According to MACE-MPA-0 (machine-learned potential), YPdCu4 [R3m] (remark: without LO-TO splitting) has a highest zone-center phonon frequency of 272 cm-1.
According to MACE-MPA-0 (machine-learned potential), TiVZn₄ [F4̄3m, cubic] (remark: not the ground state) has a shear modulus (Hill average) of 68.32 GPa, a Young's modulus (Hill average) of 173.4 GPa, an elastic constant C11 of 223.0 GPa, an elastic constant C12 of 75.95 GPa, an elastic constant C44 of 65.06 GPa and a Poisson's ratio (Hill average) of 0.269.
At the DFT (LDA) level, AgGa₂SbSe₂ [I4̄m2, tetragonal] (remark: doubtful: it includes the strain energy of another functional's geometry) shows a formation energy of -0.2 eV/atom.
At the rVV10 level, H₄SnP₂F₂ [C2/m, monoclinic] (under biaxial strain of -3% in the (001) plane) shows an energy relative to the unstrained cell of 5.596 meV/atom and a mean in-plane stress, positive in tension of -2.141 GPa.
At the DFT-r2SCAN level, ordered Hf₀.₇₅Zr₁.₂₅Al [Cm, monoclinic] shows a formation energy of -0.2 eV/atom.
According to DFT-r2SCAN, Ca₂Pd₃As [R3̄m, rhombohedral] has a lowest optical phonon at the zone centre (negative if imaginary) of 77.09 cm⁻¹.
At the HSE12 level, Ca₂ZnNSb [P4/mmm, tetragonal] (remark: without LO-TO splitting) shows a highest zone-center phonon frequency of 490 cm-1.
At the DFT-PBEsol level, Cs₄BaSr₃Bi₄ [I4̄2m, tetragonal] (under biaxial strain of -0.8% in the (001) plane) shows an energy relative to the unstrained cell of 0.418 meV/atom and a mean in-plane stress, positive in tension of -0.171 GPa.
According to DFT-r2SCAN, Ag₂Ga₂S₃Te [C2, monoclinic] (under biaxial strain of +0.75% in the (010) plane) has a lowest optical phonon at the zone centre (negative if imaginary) of 24.31 cm⁻¹.
According to rVV10, zirconium disulfide (ZrS₂) [R3̄m, rhombohedral] (under biaxial strain of -1% in the (0001) plane) has a lowest optical phonon at the zone centre (negative if imaginary) of 19.80 cm⁻¹.
At the rev-vdW-DF2 level, Zr₂CdZn₆ [P6/mmm, hexagonal] (remark: doubtful: it includes the strain energy of another functional's geometry) shows a formation energy of -0.2 eV/atom.
At the DFT-r2SCAN level, TiNbRu6 [P4/mmm] shows a resistivity from phonons at 300 K (in the basal plane) of 22.75 μΩ cm, a resistivity from phonons at 300 K (along c) of 26.99 μΩ cm, an electron-phonon coupling constant λ of 1.178 and an electrons' mean free path at 300 K of 2.787 nm.